Computed values

## Fd-3m TiW(110) [bcc (110)] on Fd-3m C(110)
r2SCAN+rVV10 results
remark: this method failed a lab check: work of separation
work of separation W_sep: 5.99 J/m2

## MgO2H2(0001)/MgCl2(0001) interface
r2SCAN+rVV10 with HSE06 band edges results
valence band offset of MgO2H2 with respect to MgCl2: 3.43 eV
conduction band offset of MgO2H2 with respect to MgCl2: 2.97 eV

## Sn(100) coating on ThO2(111) (fluorite structure)
r2SCAN+rVV10 results
interfacial distance: 2.62 angstrom

## PbF2(111)/Si(111) interface
r2SCAN+rVV10 with HSE06 band edges results
valence band offset of PbF2 with respect to Si: -2.96 eV
conduction band offset of PbF2 with respect to Si: 1.35 eV

## KF(100)/Bi2Te3(0001) interface
r2SCAN+rVV10 results
work of separation W_sep: 0.168 J/m2
shortest interfacial contact distance: 3.61 angstrom
interface dipole potential: -0.374 eV

## ZrTe3(001)/Ge(100) interface
r2SCAN+rVV10 results
remark: this method failed a lab check: work of separation
work of separation W_sep: 0.725 J/m2

## KBrO3(11-20)/SbI3(0001) interface
r2SCAN+rVV10 with HSE06 band edges results
valence band offset of KBrO3 with respect to SbI3: -0.832 eV
conduction band offset of KBrO3 with respect to SbI3: 1.76 eV

## ZrNi2RuBe2 intermetallic [Cmmm], (201) slab, spin-restricted
r2SCAN meta-GGA results
surface energy γ: 2.50 J/m2

## SrF2(111)/SiS2(100) interface
r2SCAN+rVV10 results
work of separation W_sep: 0.150 J/m2
shortest interfacial contact distance: 3.09 angstrom
interface dipole potential: 0.0882 eV

## BaZrO3(110)/InAs(110) interface
r2SCAN+rVV10 results
work of separation W_sep: 1.16 J/m2
shortest interfacial contact distance: 2.18 angstrom
interface dipole potential: -1.34 eV

## NiAl(110) coating on Sr-terminated SrZrO3(101) (orthorhombic perovskite structure)
r2SCAN+rVV10 results
remark: this method failed a lab check: a work of adhesion's change between two substrates
work of separation W_sep: 1.51 J/m2
metal–substrate work of adhesion Wa (not exceeding 2σ_metal): 1.51 J/m2
contact angle (CA): 104 deg

## WSe2(0001)/BaPdS2(010) interface
r2SCAN+rVV10 results
work of separation W_sep: 0.423 J/m2
shortest interfacial contact distance: 3.43 angstrom
interface dipole potential: 0.594 eV

## β-W(100)/MgSb2O6(001) interface
r2SCAN+rVV10 results
shortest interfacial contact distance: 1.82 angstrom
interface dipole potential: -0.276 eV

## GaS(0001)/Te(10-10) interface
r2SCAN+rVV10 results
work of separation W_sep: 0.227 J/m2
shortest interfacial contact distance: 3.47 angstrom
interface dipole potential: -0.0233 eV

## TiO2(100) (P4_2/mnm)/ZrSiO4(110) interface, coincidence cell 2
r2SCAN+rVV10 with HSE06 band edges results
valence band offset of TiO2 with respect to ZrSiO4: 0.600 eV
conduction band offset of TiO2 with respect to ZrSiO4: -2.52 eV

## perovskite CaSnO3(001)/AlInP2(100) [zincblende (110)] interface
r2SCAN+rVV10 with HSE06 band edges results
valence band offset of CaSnO3 with respect to AlInP2: -2.72 eV
conduction band offset of CaSnO3 with respect to AlInP2: -0.701 eV

## Ni(111)/hexagonal GaN(0001)B interface, coincidence cell 2
r2SCAN+rVV10 results
shortest interfacial contact distance: 1.91 angstrom
interface dipole potential: -0.403 eV

## Si0.5Ge0.5/Ge on Si0.5Ge0.5(001)
HSE06 + SOC results
conduction band offset of Ge with respect to Si0.5Ge0.5: 0.238 eV
valence band offset of Si0.5Ge0.5 with respect to Ge: -0.525 eV
calculated band gap of Si0.5Ge0.5: 0.968 eV
calculated band gap of Ge: 0.681 eV

## scandium zinc nitride (Sc6Zn2N) [Fm-3m]
r2SCAN meta-GGA results
calculated Eg: 0.00 eV

## Hf6RuSb2 [P-62m]
r2SCAN meta-GGA results
elastic shear modulus: 66 GPa
Young modulus: 171 GPa

## AlN(11-20)/KDyS2(10-14) interface
r2SCAN+rVV10 results
work of separation W_sep: 0.875 J/m2
shortest interfacial contact distance: 2.33 angstrom
interface dipole potential: 0.831 eV

## Ge(111)/Rb2PtC2(11-20) interface
r2SCAN+rVV10 results
work of separation W_sep: 1.03 J/m2
shortest interfacial contact distance: 2.50 angstrom
interface dipole potential: 2.60 eV

## Cd0.3125Hg0.6875Te/Hg0.1875Zn0.5Cd0.3125Te heterostructure on a (110) CdTe substrate
HSE06 + SOC results
conduction band offset of Hg0.1875Zn0.5Cd0.3125Te with respect to Cd0.3125Hg0.6875Te: 0.570 eV
valence band offset of Cd0.3125Hg0.6875Te with respect to Hg0.1875Zn0.5Cd0.3125Te: 0.167 eV
calculated band gap of Cd0.3125Hg0.6875Te: 0.107 eV
calculated band gap of Hg0.1875Zn0.5Cd0.3125Te: 0.843 eV

## NbC(100)/NdS(100) interface
r2SCAN+rVV10 results
work of separation W_sep: 1.14 J/m2
shortest interfacial contact distance: 2.61 angstrom
Φ(NbC) − Φ(NdS): 1.38 eV